First-principles data

| Formula | System | Theory | Remark | Result |
|---|---|---|---|---|
| α-cristobalite SiO₂(101) with 4.9 Q³ silanols/nm² | C atom (in CH2Zn; bonded to 2 H and Zn) of the adsorbed product of the step O-ZnMe* + H → O-Zn(CH2)* + H2 (earlier: ZnMe2 binds at O-H and loses Me as CH4), adsorbate coverage of 0.61 per nm² | HSE06 ΔSCF on r2SCAN+rVV10 geometries | not checked against measurements; the product may have lower forms; less sure, as electrons probably drifted into a level that the hole pulls down; about the mean of a spin-split line | core-level C 1s binding-energy shift (relative to C bonded to 3 H and Zn in gaseous ZnMe2) 0.62 eV |
| aminated monoclinic HfO₂(001) with 3.8 × 10¹⁴ cm⁻² bridging NH₂ and 3.8 × 10¹⁴ cm⁻² bridging OH | C atom (in C4F5; bonded to 2 C, and to O of the surface) of reacted hexafluorobutadiene (split into C4F5 (on O) and F (on Hf)), adsorbate coverage of 0.95 per nm² | HSE06 ΔSCF on r2SCAN+rVV10 geometries | not checked against measurements; the surface is metastable, as it has a lower form; other products may be lower | C 1s CLS vs. gaseous C₄F₆ (C bonded to 2 C and F) -3.09 eV |
| bare (0001) β-Si₃N₄ | C atom (bonded to N and 3 C) of intact adsorbed Ta(NtBu)(NEt2)3, adsorbate coverage of 0.67 per nm² | r2SCAN ΔSCF on r2SCAN+rVV10 geometries | not checked against measurements; the surface is metastable, as it has a lower form | core-level C 1s binding-energy shift (relative to C bonded to N and 3 C in gaseous Ta(NtBu)(NEt2)3) 1.04 eV; initial-state part of the C 1s shift (relative to C bonded to N and 3 C in gaseous Ta(NtBu)(NEt2)3) 1.89 eV; final-state (screening) part of the C 1s shift (relative to C bonded to N and 3 C in gaseous Ta(NtBu)(NEt2)3) -0.85 eV |
| hydroxylated alpha-phase Al₂O₃ (0001) with 15.3 × 10¹⁴ bridging OH groups per cm² | C atom (in a molecule with no bond to the surface; bonded to 3 H and O) of intact adsorbed SiMe3(OMe), adsorbate coverage of 0.73 per nm² | PBEsol ΔSCF on r2SCAN+rVV10 geometries | not checked against measurements | C 1s CLS relative to the C bound to 3 H and O in gas-phase SiMe3(OMe) -1.00 eV |